Computed values

Calculations on a Zn atom (bonded to 4 O; 3.69 Å from the defect) at an O vacancy holding one H (charge +1; as H on metal; the missing O was bonded to 2 Ga and 1 Zn; nearest metals Ga at 1.8 Å, Zn at 2.1 Å, Ga at 2.3 Å, Zn at 2.9 Å and In at 3.2 Å) in amorphous In-Ga-Zn oxide (In:Ga:Zn = 2:1:2) with DFT (r2SCAN) (remark: such values missed their lab check; a learned potential made the glass) yield a ⁶⁷Zn NQCC (C_Q) of -21.0 MHz and an electric-field-gradient (EFG) asymmetry η of 0.73.
With ωB97M-V//PBE0-D3(BJ), we obtain for the gas-phase reaction GeCl2(NH2)2 → GeCl(NH2)2 + Cl a bond dissociation enthalpy at 298 K of 400.2 kJ mol⁻¹, a G(products) − G(reactants) at 298 K and 1 bar of 357 kJ mol⁻¹, a G(products) − G(reactants) at 500 K and 1 bar of 327 kJ mol⁻¹ and a G(products) − G(reactants) at 700 K and 1 bar of 297 kJ mol⁻¹.
Calculations on the gas-phase dissociative ionization e⁻ + Hacnac → CH3C(O)CHC(CH3)NH + CH3⁺ + 2 e⁻ (parent molecule: 4-methylamino-3-penten-2-one) with B2GP-PLYP-D3(BJ)//ωB97X-D3(BJ) (remark: this method's mean absolute error is over its lab check's limit) yield a 0 K thermochemical limit for the reaction of 13.17 eV.
With HSE06 on r2SCAN+rVV10 geometries, we obtain for TiO₂ (α-PbO₂ prototype, 16 f.u.) with 1 N-for-O and 1 F-for-O substitutions (stress-free P1 structure, lowest-energy arrangement identified) (remark: not checked against measurements; the α-PbO2-type cell's phonons weren't tested) a calculated E_gap of 3.69 eV.
With PBEsol (partly with r2SCAN force constants) + T-matrix and Boltzmann transport, we obtain for Sb_B in zinc-blende boron arsenide (N_defect = 1e20 cm^-3, charge state +2, free-carrier scattering omitted) (remark: the same calculation in r2SCAN missed its lab check on dopants that give free carriers; from a small supercell, whose images affect the defect strongly) a lattice thermal conductivity at 300 K with a boundary scattering length of 20 nm of 18.0 W/m-K, a lattice thermal conductivity at 300 K with a boundary scattering length of 100 nm of 46.5 W/m-K and a lattice thermal conductivity at 300 K with a boundary scattering length of 1000 nm of 87.4 W/m-K.
With DFT (r2SCAN), we obtain for a Ga atom (bonded to 5 O; 2.98 Å from the defect) at interstitial H (charge -1; as a hydroxyl; nearest metals Zn at 2.5 Å, In at 2.5 Å, Zn at 2.6 Å, Zn at 2.6 Å and In at 2.7 Å) in a-InGaZnO (In:Ga:Zn = 1:1:4) (remark: such values missed their lab check; a learned potential made the glass; it may ionize in a larger cell; metals trap two of the electrons, and in HSE06 such forms are almost never as stable as charge +1; includes a lasting rearrangement of the glass; the sign means little, as η is near 1) a nuclear quadrupole coupling constant C_Q of ⁷¹Ga of -21.3 MHz and an electric-field-gradient (EFG) asymmetry η of 0.98.
With DFT (LDA), we obtain for scandium-doped HfO₂ in the polar Pca2_1 phase, Sc on 6.25% of cation sites with compensating V_O on 1.56% of O sites (one Hf₃₀Sc₂O₆₃ quasi-random supercell as a single-domain (001) film, equibiaxial strain of +1%, Voigt axes set with 1 on the long axis and 3 on the polarization vector counted from the fluorite structure) (remark: not checked against measurements) a clamped-film piezoelectric coefficient d33,f along the film normal of -4.14 pm/V.
Calculations on the etch step HBr(g) → Br (on 1 Hf) + H (on 1 O) (HBr splitting its H-Br bond, starting over Hf and O) on clean amorphous HfO₂ surface (in-plane supercell area: 1.19 nm2) with r2SCAN+rVV10 (remark: not checked against measurements; no saddle was found; one patch of a glass that a learned potential made; the barrier from the intact adsorbed state is unknown) yield an activation barrier from the start of the path of 0.00 eV.
With harmonic transition-state theory on rev-vdW-DF2, we obtain for the dissociation of adsorbed CH₃CCH into adsorbed CH₃CC and H on Co(0001) (remark: this method missed its lab check on barriers) a log10 of the forward rate constant in s⁻¹ at 200 °C of 5.2, a log10 of the forward rate constant in s⁻¹ at 300 °C of 6.7, a log10 of the forward rate constant in s⁻¹ at 400 °C of 7.8, a log10 of the site-normalized backward rate constant in s⁻¹ at unit coverages, 300 °C of 7.7 and a base-10 logarithm of the reactive sticking coefficient at 300 °C of 0.0.
With r2SCAN on r2SCAN+rVV10 geometries, we obtain for a free-standing (011) slab of polar orthorhombic (Pca21) Hf₀.₅Zr₀.₅O₂ with 12 cation layers (P ∥ c, alternating Hf/Zr planes, 3 H₂O(ads) per face and 1 H⁺ moved (P+ face → P− face) per 37 Å²) (remark: not checked against measurements) a surface energy (mean of both faces, relative to the crystal and free H2O at 0 K) of -0.15 J/m², an energy with respect to the bulk monoclinic (P21/c) phase and isolated H₂O at 0 K of 24.6 meV per cation and an E_rel of the parent crystal (reference: bulk monoclinic P21/c) of 54.6 meV per cation.
With hybrid DFT (HSE06), we obtain for interstitial oxygen in amorphous gallium zinc oxide (Ga:Zn = 2:1) (peroxide when q = 0, with d(O–Ga) = 1.85, 1.97 Å for one O, d(O–Zn) = 2.03 Å and d(O–Ga) = 2.13 Å for the other) (remark: a learned potential made the glass; not checked against measurements, and a related check on crystals missed; a single hole may be bound too weakly; one site in one model) a (-1/0) charge transition level below the CBM of 0.56 eV, a (-2/-1) charge transition level below the CBM of 2.38 eV, a (-1/0) charge transition level above the VBM of 2.27 eV and a (-2/-1) charge transition level above the VBM of 0.45 eV.
With LDA on r2SCAN+rVV10 geometries, we obtain for the 180° domain wall on the (21-30) plane in wurtzite MgSe (kinked IDB*, kink spacing 2½ cells, migrating by kink motion) (remark: not checked against measurements) a DW energy of 93.1 mJ/m² and a domain-wall migration barrier per unit area of 60.7 mJ/m².
Calculations on a surface Al atom (bonded to 6 Ru and 2 Al, and to O of the adsorbate; level with the adsorbate-free surface's top heavy atom; one of 3 alike) beside reacted O3 (split into 3 × O (on Al and Ru)) on clean RuAl(110) (surface coverage 1.00 nm⁻²) with RPBE ΔSCF on r2SCAN+rVV10 geometries (remark: its lab check passed, but had no case like this; other products may be lower) yield an Al 2p3/2 chemical shift referenced to the substrate's own Al 2p3/2 line of 0.30 eV.
With ωB97M-V//ωB97X-D3(BJ), we obtain for the electron-induced ion-pair dissociation of gaseous Ge(GeH₃)Cl₃ into GeH₃⁺ and GeCl₃⁻ (remark: not checked against measurements) a 0 K thermochemical limit for the reaction of 6.84 eV.
With B2GP-PLYP-D3(BJ)//ωB97X-D3(BJ), we obtain for the gas-phase dissociative electron attachment e⁻ + AlCl3(AsH3) → AlCl2(AsH3) + Cl⁻ (remark: not checked against measurements) a 0 K thermochemical limit for the reaction of 1.64 eV.
With DFT (r2SCAN), we obtain for an O atom (bonded to 4 In; to 2 In and 1 Ga without the defect; 1.91 Å from the defect) at an O vacancy holding one H (charge -1; as H on metal; the missing O was bonded to 2 In and 1 Ga; nearest metals In at 1.7 Å, In at 1.8 Å, In at 2.1 Å, In at 3.0 Å and In at 3.6 Å) in amorphous In-Ga-Zn oxide (In:Ga:Zn = 4:1:1) (remark: such values missed their lab check; a learned potential made the glass; it may ionize in a larger cell; metals trap two of the electrons, and in HSE06 such forms are almost never as stable as charge +1; the sign means little, as η is near 1) a ¹⁷O quadrupolar coupling constant C_Q of 3.02 MHz and an electric-field-gradient (EFG) asymmetry η of 0.96.
Calculations on the gas-phase dissociative ionization e⁻ + BEt2Cl → BEtCl + C2H5⁺ + 2 e⁻ with ωB97M-V//ωB97X-D3(BJ) (remark: not checked against measurements) yield a 0 K thermochemical limit for the reaction of 12.40 eV.
Calculations on CH3CHO adsorbed on Ir(111) with r2SCAN+rVV10//rev-vdW-DF2 (remark: the same calculation in rev-vdW-DF2 missed its lab check) yield a ΔE_ads (negative for stable adsorption) of -1.19 eV and an E_form (ref. CH₄(g), H₂O(g), H₂(g)) of 1.68 eV.
With r2SCAN+rVV10, we obtain for the etch step (*Si)3Si• + COF2(g) → (*Si)3SiF + COF(g) (the dangling bond taking F from COF2) on Si(111) with one F bonded to every outermost Si atom (in-plane supercell area: 1.15 nm2) a zero-point correction to the activation barrier from the adsorbed state of -0.09 eV, a ΔZPE‡ (separated reactants → TS) of -0.07 eV, a change in zero-point energy on adsorption, before reaction of 0.02 eV and a ZPVE correction to ΔE_rxn (separated products relative to separated reactants) of -0.08 eV.
With r2SCAN+rVV10, we obtain for one Li atom on suspended single-layer 1H-WSe₂ with one O substituting for Se on the upper side (adsorbed from above) (remark: this method missed its lab check) a signed height from the midplane of the layer, positive above of 2.68 Å.
With DFT (r2SCAN), we obtain for Ti at the Σ11 (332)[1-10] symmetric tilt grain boundary in fcc Cu (substituting for Cu 3.3 Å from the boundary plane, one solute atom per 1.20 nm²) (remark: this method missed its lab check) a segregation energy ΔE_seg from a bulk Cu substitutional site (negative if bound) of -0.08 eV.
With HSE06+D3(BJ)//r2SCAN+rVV10, we obtain for In4 cluster on freestanding monolayer MoS₂ with one in 16 top S atoms missing (lowest-energy structure found, unreacted with the surface) (remark: the same calculation in r2SCAN+rVV10 missed its lab check; the flat form isn't level) a per-atom atomisation energy of the adsorbed cluster into gas-phase atoms, leaving the clean slab of 2.62 eV.
With harmonic transition-state theory on rev-vdW-DF2, we obtain for the reaction Ni(EtCp)2* → Ni(cyclo[C(CHCH3)CHCHCHCH])(EtCp)* + H* on Ni/Si-terminated NiSi(111) (remark: this method missed its lab check on barriers) a log10 of the forward rate constant in s⁻¹ at 200 °C of 4.9, a log10 of the forward rate constant in s⁻¹ at 300 °C of 6.5, a log10 of the forward rate constant in s⁻¹ at 400 °C of 7.6, a log10 of the site-normalized backward rate constant in s⁻¹ at unit coverages, 300 °C of -7.2 and a base-10 logarithm of the reactive sticking coefficient at 300 °C of 0.0.
With rev-vdW-DF2, we obtain for N in place of one Ti atom 1.0 Å below the Si-terminated C54-TiSi2(111) surface (axes a < b < c, N relaxes off the site) (remark: this method missed its lab check on pure metals; the clean surface is partly reconstructed) a substitutional incorporation energy (N source: gaseous NH₃ minus 3/2 H₂, Ti sink: crystalline Ti) of 2.14 eV and a segregation energy ΔE_seg referenced to a like site 4.7 Å beneath the surface (negative values favour this site) of -2.11 eV.
With r2SCAN+rVV10, we obtain for one Re atom on free-standing monolayer 1H-MoS2 with two S vacancies, one in each face and as close as they can be (where it lands, in a periodic sheet of 79 atoms) a top filled electronic level, measured from the vacuum level on the side where the atom sits of -5.23 eV and a LUMO energy relative to the vacuum level on the atom's side of -4.67 eV.
With r2SCAN+rVV10//rev-vdW-DF2, we obtain for the reaction Ti(N(CH3)2)2Cl2* + H* → Ti(N(CH3)2)2Cl* + HCl* on Al-terminated γ-TiAl(110) (remark: the same calculation in rev-vdW-DF2 missed its lab check; the energy of spin polarization is rev-vdW-DF2's; the slab's lower magnetic state isn't used) an activation energy Ea (reference: reactants adsorbed separately) of 2.51 eV.
Calculations on an O atom (neighbours Ga at 1.82 Å (which has 4 O), Zn at 1.92 Å (4 O), Zn at 1.94 Å (3 O); 3.19 Å from the defect) at interstitial H (charge -1; as H on metal; nearest metals Zn at 1.6 Å, In at 2.1 Å, Zn at 2.6 Å, Zn at 2.7 Å and Zn at 3.1 Å) in a-InGaZnO (In:Ga:Zn = 3:1:2) with DFT (r2SCAN) (remark: such values missed their lab check; a learned potential made the glass; usually not the lowest form at this charge) yield a ¹⁷O quadrupolar coupling constant C_Q of 4.00 MHz and an electric-field-gradient (EFG) asymmetry η of 0.74.
With r2SCAN + Landauer transport, we obtain for interstitial O at the asymmetric 40.5° grain boundary (5 -14 3)/(-5 -13 6) (Σ23) in bcc Mo (site ranked 54 of 86 from the most stable by a learned potential, 0.66 solute atoms per nm²) (remark: this method missed its lab check on pure metals' clean boundaries) an additional specific resistance due to the solute of 0.079 fΩ m², a resistance-area product of 1.01 fΩ m², a 1 − T̄ for electrons incident from the (5 -14 3) grain (T̄ = mean transmission probability) of 55.4 %, a 1 − T̄ for electrons incident from the (-5 -13 6) grain (T̄ = mean transmission probability) of 54.7 % and a G/A (Landauer) of 0.5472 ×10¹⁵ S/m².
Calculations on a Si dangling bond (backed by two Si and one Ge, a model of the Pb1 centre) near the interface of SiO2 on Si0.75Ge0.25(001) strained to Si (1.0 Å into the Si0.75Ge0.25 from interface 1, total charge 0, reaction: Si• + HF → Si-F + H) with r2SCAN + harmonic transition-state theory (remark: one path at one site in one model; a route with other bond changes is lower; an end point may not be fully relaxed; more than one step, with one saddle converged; only H's modes are counted; no tunnelling; not checked against measurements) yield a KIE (kH/kD) of the reverse reaction at 125 °C of 1.3 and a KIE (kH/kD) of the reverse reaction at 400 °C of 1.4.
With LAK on r2SCAN+rVV10 geometries, we obtain for 2H-MoTe2 (P63/mmc) with Ta on 3.12% of the Mo sites (4.1×10²⁰ cm⁻³) (bulk layered crystal, periodic array of neutral dopants, at the undoped r2SCAN+rVV10 lattice, no spin-orbit coupling) (remark: the same calculation in HSE06 missed its lab check) an optical mass for E ∥ c in the rigid-band model of the undoped crystal at matched hole density of 1.81 mₑ and a Drude optical mass transverse to c for the rigid valence bands of the undoped host with the same number of holes of 0.965 mₑ.
Calculations on the second intermediate in the aqueous cleavage of the Ge-O bond of Ge(OH)F2-OGe(OH)3 (a cluster model of GeO2) by water (3 further explicit waters, in pure water, associative path; at this point: adduct) with ωB97M-V/SMD//B3LYP-D4 yield a bond order (Wiberg) of the Ge–O linkage to the departing fragment of 0.63, a net atomic charge of the germanium centre from intrinsic atomic orbitals of 1.78 e and an IAO charge q(O) of the leaving atom of -0.96 e.
With HSE06 at r2SCAN's lattice, we obtain for N on O's site next to a vacancy of Ga in β-Ga2O3 (C2/m) (charge +4, at a 4-fold site of Ga and a 4-fold site of O, C1 but nearly Cs symmetry, local vibrational mode: the 2nd highest of 3) (remark: its lab check passed, but had no case like this) a harmonic frequency of 1434 cm-1.